Simulation summary

compound, symmetry, case, method, remark, configurational energy (Cc ordering taken as zero) [meV atom⁻¹]
AuSn2Sb3, Cm, Cm order, optB88-vdW, doubtful: it includes the strain energy of another functional's geometry, 10.35
Mg3S2Se, Imm2, -, DFT-LDA, -, 0.285
CuInSeS, P1, P1 atomic arrangement with 58% mixed pairs, r2SCAN+SOC, doubtful: it includes the strain energy of another functional's geometry, 33.15
MgCd2Te3, Cm, Cm-ordered, HSE06 hybrid DFT, -, 0.069
MgHg2S3, Cm, Imm2-ordered, HSE06 hybrid DFT, -, -0.111
HgZn2Te3, Cm, Imm2-ordered, PET-OMat-S (machine-learned potential), -, 0.566